bare Ru(0001) surface, reaction Mo(C6H6)2 → C12H11Mo* + H* (by C-H scission), 1.01 nm² cell, gas at 10 Pa / transition-state theory on rev-vdW-DF2//r2SCAN+rVV10 (remark: this method missed its lab check on sticking probabilities; crowded by its periodic images) / log k<sub>b</sub> (base 10, backward reaction, s⁻¹) at 250 °C 7.1
hydrolysis of the Si–F bond in SiH(SiH<sub>3</sub>)<sub>2</sub>–F (a cluster model of halogen-etched silicon) in aqueous solution, 3 further explicit waters, in pure water, associative path / LC-ωPBE-D3(BJ)/SMD//B3LYP-D4 (remark: this method missed its lab check) / Gibbs free energy of the reactant complex relative to the separated reactants at 25 °C 18.1 kJ/mol / ΔG(separated reactants → intermediate adduct) at 25 °C 65.4 kJ/mol / ΔG(separated reactants → product complex) at 25 °C 23.3 kJ/mol